r²SCAN+U+rVV10 run on MgMn2Si4O12 (P-1) finished: E_exf (no vdW term) = 3 meV Å⁻²